DFT results

NaMnFeH7 (R3m) / PBE / largest atomic moment: 3.40 μB / magnetisation: 0.00 T / lead of parallel spins over the best other order: -4 meV per magnetic atom
KSrTiOsO6 (F-43m) / r2SCAN+U / largest atomic moment: 1.11 μB / magnetisation: 0.00 T / size of the spin polarisation at Fermi level: 0.0 % / lead of parallel spins over the best other order: -184 meV per magnetic atom
Cs2Bi2MnS5 (Pnma) / r2SCAN+rVV10 / largest atomic moment: 4.12 μB / magnetisation: 0.00 T / lead of parallel spins over the best other order: -60 meV per magnetic atom
MnCr3Te6 (R-3) / PBE / largest atomic moment: 3.75 μB / magnetisation: 0.59 T / size of the spin polarisation at Fermi level: 91 % / lead of parallel spins over the best other order: 35.4 meV per magnetic atom